Within ωB97M-V//ωB97X-D3(BJ), WCl$_5$(py) → WCl$_4$(py) + Cl in the gas phase (py: pyridine) (remark: not checked against measurements) is found to have a bond dissociation energy (BDE) at 0 K of 2.63 eV.

Se on C's site in C (Fd-3m) (charge +1, spin 1/2, about Cs symmetry, nucleus: C with 4 C at 1.52 to 1.57 Å, 2.45 Å from the atom with the most spin, mean of 2 alike) was studied in PBEsol on HSE06 geometries, where its A$_{iso}$(¹³C) equals 49.1 MHz, its dipolar part of the ¹³C hyperfine interaction, (A∥ − A$_{iso}$)/2 equals 0.72 MHz and its atomic spin population (Voronoi partitioning) equals 0.024 electrons.

Within DD-PBE0 on HSE06 geometries, Re on Ga's site in β-Ga2O3 (C2/m) (charge +1, spin 3/2, on the Ga site with 6 O at a mean 2.00 Å, about Cs symmetry, nucleus: Ga with 4 O at 1.82 to 1.85 Å, 3.39 Å from the atom with the most spin, mean of 2 alike) (remark: the isotropic part lacks core polarization) is found to have a gallium-69 contact hyperfine constant of 15.2 MHz and a dipolar hyperfine coupling T(⁶⁹Ga) (A∥ = A$_{iso}$ + 2T) of 1.15 MHz.

Within ωB97M-V/C-PCM//B3LYP-D4, Hf–O bond cleavage in Hf(OH)F$_2$-OHf(OH)$_3$ (a cluster model of HfO$_2$) by F⁻ in aqueous solution (3 further explicit waters, etchant at 1 mol/L, a path on which the metal first binds the new group) (remark: this method missed its lab check; the change with temperature is unreliable; the metal has fewer neighbors than in many solids, so may react far more easily than its film; the metal may hold too few waters; ωB97M-V's barriers on metals are below measured ones; forms with a further bridge, which can be much lower, were left out) is found to have a decadic logarithm of the Eyring–Polanyi rate per bond in s⁻¹ at 80 °C with etchant at 1 mol dm⁻³ of -0.1.

Within HSE06-D3(BJ)//r²SCAN+rVV10, the etch step (*O)SiF3 + HF(g) + HF(g) → *OH + HF(g) + SiF4(g) (HF breaking the last Si-O back bond, with a second HF as the proton's relay; once the site has reacted with 2 HF) on α-quartz SiO$_2$(10-10) with 7.6 vicinal silanols per nm² (1.31 nm² cell) (remark: not checked against measurements) is found to have a ΔE$_{ads}$ of the co-adsorbed reactant pair (negative if favorable) of -1.10 eV, a relative energy of the separated products (separated reactants = 0) of -0.20 eV, an energy of reaction from infinitely separated reactants to surface-bound products prior to desorption of -0.71 eV and a total desorption energy of the two gaseous products of 0.51 eV.

Within HSE06 ΔSCF, a Si atom (bonded to 3 O at 1.59 to 1.73 Å and 1 N at 1.68 Å; 1.8 Å from the defect's centre; 1.4 Å into the amorphous Si4O5N2 from the interface) at an N vacancy (charge +1; 1.9 Å into the amorphous Si4O5N2 from the interface) in a stack of Si$_4$O$_5$N$_2$ film on the Si(001) substrate (remark: atoms' shifts narrowly missed their lab check; one small model of the interface; atoms move off their sites; the frozen core made Si's shifts 12% too large in test molecules; includes this model's interface dipole) is found to have a ΔE$_B$(Si 2p) referenced to the mean E$_B$ inside the Si without the defect of 4.24 eV.

Within r2SCAN meta-GGA, the complex formed by a C-on-O substitution and a C-on-O substitution in HZO (Pc, No. 7) (polar orthorhombic phase, Hf and Zr in alternate (001) planes, charge +4, at a 4-fold site of O, C1 symmetry, local vibrational mode: the 2nd highest of 4) (remark: the structure may be metastable in r2SCAN) is found to have a fraction of the mode's kinetic energy on the other of the two defect C atoms of 0.72, a squared amplitude of the normalised mass-weighted eigenvector on one O atom at a distance of 1.36 Å from the defect C of 0.12, a squared amplitude of the normalised mass-weighted eigenvector on one O atom at a distance of 1.37 Å from the defect C of 0.10 and a kinetic energy distribution (KED) fraction for one of the two C atoms in the defect of 0.03.

the reaction H2* → 2 H* on Si-terminated tetragonal WSi2(112) precovered with 14.5 Si per nm² (1.24 nm² cell) was studied in RPBE//rev-vdW-DF2 (remark: not checked against measurements; the surface itself rearranges; the layer rearranges into a lower form than its reference; an adsorbed state may be short-lived; the search may have missed a lower arrangement of the layer), where its surface reaction energy ΔE, each adsorbate in its own cell equals -1.06 eV.

I/Al$_3$Ti(110) (adatom, Al-terminated surface, preadsorbed C at 10.7 nm⁻²) (1.4 nm² cell) was studied in rev-vdW-DF2 (remark: the surface itself rearranges; the layer rearranges into a lower form than its reference; the layer has a lower arrangement that the search missed; may include a further rebuilding of the surface), where its nearest surface Al distance from adsorbate I equals 2.70 Å.

Within r²SCAN+rVV10, phosphorus (Cmce, No. 64) (black-phosphorus-type structure, axes a < c < b, in tension along [100], other stresses relaxed) (remark: past the first instability in r2SCAN+rVV10) is found to have a transverse strain ε_[010] under an applied tensile strain of 22.5% of -5.4 %, a transverse strain ε_[010] under an applied tensile strain of 25% of -6.5 %, a transverse strain ε_[010] under an applied tensile strain of 27.5% of -7.2 % and a transverse strain ε_[010] under an applied tensile strain of 30% of -8.1 %.

Within r2SCAN meta-GGA, the complex formed by a Mn-on-Ga substitution and a H interstitial in wurtzite gallium nitride (net spin 3 μB at charge +2 and 4 μB at charge +1) (remark: the pair isn't bound at some charges; from an extrapolated curve; such values missed their lab check) is found to have an E$_{rel}$ (q = +2, from the q = +1 geometry) of 0.54 eV and a Huang–Rhys factor in charge state +2, starting from the geometry of charge state +1 of 12.

The band of the Ge-H stretch of GeH bonded to three Ge (2 modes per cell) beside the reacting site before the step H2S(g) → SH* + H* (at two bonded surface atoms (bare Ge and bare Ge)) on otherwise hydrogen-terminated Ge(110) surface (1.4 nm² cell) was studied in DFT (PBEsol), where its bond length averaged over the stretching bonds equals 1.555 Å.

Within r²SCAN with semicore states, an O atom (bonded to 2 Ga and 1 Zn at 1.85 to 2.06 Å) in a-Ga-Zn-O (cation ratio Ga:Zn = 5:1) (defect-free, quenched sample 5) (remark: such values missed their lab check; a learned potential made the glass) is found to have an electric quadrupole coupling constant C_Q of the O-17 nucleus of 5.98 MHz.

indium on the hafnium site near the interface of a-HfO$_2$ on a-InGa$_3$Zn$_2$O$_8$ (0.6 Å into the amorphous HfO2 from interface 2, at a site bonded to 6 O) was studied in HSE06 hybrid DFT (remark: one site in one model), where its total spin magnetic moment (q = +1) equals 0.00 μB, its nearest-neighbour distance of the In atom (In–O), q = +1 equals 2.029 Å and its partial charge of the indium atom from intrinsic atomic orbitals, charge state +1 equals 1.16 e.

Within dielectric-dependent range-separated hybrid r²SCAN, Pb on Mo's site in free-standing monolayer 2H-MoS2 (remark: the same atoms are lower as another defect; such values missed their lab check) is found to have a (+/0) donor level above the valence band of 0.71 eV, a donor ionization energy (+/0) of 2.04 eV, a vacuum-aligned ε(+1/0) of -5.94 eV, an acceptor ionization energy (0/-) of 1.55 eV, a (0/-) acceptor level below the conduction band of 1.21 eV and a vacuum-aligned ε(0/-1) of -5.11 eV.

Within LAK on r²SCAN geometries, an O atom (neighbours In at 2.15 Å (which has 5 O), In at 2.16 Å (5 O), In at 2.16 Å (4 O), In at 2.52 Å (5 O); 2.48 Å from the defect) at an O vacancy holding one H (charge -1; as H on metal; the missing O was bonded to 3 In and 1 Ga; nearest metals In at 1.8 Å, Ga at 1.9 Å, In at 2.4 Å, In at 2.8 Å and In at 3.4 Å) in a-In–Ga–Zn–O with cation ratio In:Ga:Zn = 10:1:1 (remark: such values missed their lab check; a learned potential made the glass; it may ionize in a larger cell; metals trap two of the electrons, and in HSE06 such forms are almost never as stable as charge +1) is found to have an electric quadrupole coupling constant C_Q of the O-17 nucleus of 3.02 MHz and an asymmetry η$_Q$ of the quadrupole coupling tensor of 0.60.

Within optB86b-vdW on r²SCAN geometries, Ir on Zr's site in ZrSi2 (Cmcm) (rich limits set by the pure elements or spontaneous vacancies, ignoring other compounds) (remark: not checked against measurements) is found to have an Ir impurity formation energy in the Zr-rich limit, referenced to bulk Ir of 2.56 eV and an Ir impurity formation energy in the Si-rich limit, referenced to bulk Ir of 0.55 eV.

Within DFT (PBEsol), a single P adatom on Mo(211) (remark: the same calculation in r2SCAN+rVV10 missed its lab check on barriers) is found to have a surface migration energy by the hopping mechanism, easiest direction of 0.580 eV and a hopping diffusion barrier E$_{hop}$ along the next-easiest direction after the easiest of 1.427 eV.

Within RPBE//r²SCAN+rVV10, the reaction O-H* + Hf(NEtMe)4 → O-Hf(NEtMe)3* + HNEtMe (first ligand exchange) on hydroxylated α-Al$_2$O$_3$(0001) surface (15.3 bridging OH nm⁻²) (1.37 nm² cell) (remark: not checked against measurements) is found to have a reaction energy ΔE, separated reactants → separated products, at the most favorable site found of -0.20 eV.

A Rh-on-Ru substitution in Al$_3$Ru$_2$ (I4/mmm, No. 139) was studied in r2SCAN meta-GGA (remark: not checked against measurements), where its dissolution energy of Rh with elemental bulk Rh and Ru as reference states equals -0.80 eV.

Within DFT (PBEsol), Zr migration by the vacancy mechanism in theta-TaN (P-6m2) (path: the lowest for long-range travel, on Ta's site, paired with a vacancy of Ta) (remark: a rival form or path lies close; not checked against measurements) is found to have a lowest principal value of the elastic dipole difference, saddle point minus orientation-averaged ground state (positive = expansive) of -1.2 eV, an intermediate principal component of the activation elastic dipole, saddle point minus orientation-averaged ground state (positive if it expands the crystal) of 1.1 eV and a highest principal value of the activation elastic dipole tensor (saddle point minus orientation-averaged ground state, positive for expansion) of 19.0 eV.

the reaction Ir(EtCp)(chd)* → Ir(cyclo[C(CHCH3)CHCHCHCH])(chd)* + H* on Ir(111) precovered with 5.6 NH per nm² (1.61 nm² cell, chd: 1,3-cyclohexadiene) was studied in harmonic transition-state theory on RPBE//rev-vdW-DF2 (remark: the layer rearranges into a lower form than its reference; the barrier may be too high, as the path starts above the reactants' lowest state; counts from the reactant's rearranged layer; the top may be too high, as its layer is in a higher form than the reactant's; the search may have missed a lower arrangement of the layer; may be too fast, as any rise to the separated fragments isn't counted; the reactant is unbound in this method, so this means little), where its log₁₀ of the forward rate constant k$_f$ (s⁻¹) at 200 °C equals -3.8, its log₁₀ of the forward rate constant k$_f$ (s⁻¹) at 300 °C equals -1.0 and its log₁₀ of the forward rate constant k$_f$ (s⁻¹) at 400 °C equals 1.0.

Within PBE0-D3(BJ)/SMD//B3LYP-D4, the aqueous cleavage of the Ga-O bond of GaCl2(H2O)-OGa(OH)2(H2O) (a cluster model of Ga2O3) by F⁻ (3 further explicit waters, etchant at 1 mol/L, a path on which the metal first binds the new group) (remark: this method missed its lab check; includes the metal's uptake of water; the metal may hold too few waters; forms with a further bridge, which can be much lower, were left out) is found to have a ΔG of the reactant complex vs. separated reactants (25 °C) of -7.1 kJ/mol, a relative Gibbs energy of TS1 (Ga-F formation, 25 °C, separated reactants taken as zero) of 15.3 kJ/mol, a Gibbs free energy change from the separated reactants to the bond-intact intermediate bearing a new non-water ligand on the metal center at 25 °C of -20.6 kJ/mol, a Gibbs energy at 25 °C of the second transition state, where the gallium–oxygen bond breaks, referenced to infinitely separated reactants of 10.1 kJ/mol and a relative free energy of the product complex (PC) at 25 °C, with the sum of the isolated reactants set to zero of -10.8 kJ/mol.

Within harmonic transition-state theory on rev-vdW-DF2, the reaction Si2H6* → SiH3SiH2* + H* on Si-terminated NbSi2(10-12) precovered with 5.2 I per nm² (1.53 nm² cell) (remark: this method missed its lab check on clean surfaces' barriers; the layer rearranges into a higher form than its reference, and a lower one may exist; no saddle, as the path falls straight to the products) is found to have a base-10 logarithm of the per-site reverse rate constant in s⁻¹ at 300 °C and unit coverages of 7.4.